Computed values

Formula  Space group  Case  Theory  Remark  Result
cesium uranium copper selenide (CsUCuSe3)  Cmcm, #63  neutral Se vacancy defect (v_Se) (4-fold site), calculated in a cell of 36 atoms  DFT (LDA)  -  D(E) averaged from about 0.4 eV below to about 0.4 eV above EF 1.211 states/eV per atom; spin polarisation near the Fermi level 94.76 %; net spin magnetic moment per cell 13.99 μ_B; largest on-site spin moment 2.194 μ_B
Zr-Cr-Ni compound ZrCrNi4  F-43m, #216  -  DFT-PBEsol  not the ground state  D(E) averaged from about 0.4 eV below to about 0.4 eV above EF 1.055 states/eV per atom; spin polarisation near the Fermi level 11.65 %; largest on-site spin moment 3.247 μ_B
γ-molybdenum monocarbide  -  Zn at the Mo position (Zn_Mo), 1 in every 18 substituted  DFT-PBEsol  -  D(E) averaged from about 0.4 eV below to about 0.4 eV above EF 0.295 states/eV per atom
LaNi2Al3  P6/mmm  Y substituting for La, 1 in 9  DFT (LDA)  -  D(E) averaged from about 0.4 eV below to about 0.4 eV above EF 0.632 states/eV per atom
Mg-Y-Cu compound MgY3Cu8  Cm, #8  -  DFT-r2SCAN  -  D(E) averaged from about 0.4 eV below to about 0.4 eV above EF 0.559 states/eV per atom
Ca-Pd compound CaPd7  Fm-3m, #225  Au at the Pd position (Au_Pd) (next to 12 Pd), 1 in every 28 substituted  HISS  -  D(E) averaged from about 0.4 eV below to about 0.4 eV above EF 0.703 states/eV per atom
WNi4  C2/m  -  r2SCAN+rVV10  -  D(E) averaged from about 0.4 eV below to about 0.4 eV above EF 1.118 states/eV per atom; spin polarisation near the Fermi level -53.10 %; largest on-site spin moment 0.816 μ_B
rhodium copper germanide (Rh2CuGe)  Fm-3m, #225  -  DFT-PBEsol  -  D(E) averaged from about 0.4 eV below to about 0.4 eV above EF 0.443 states/eV per atom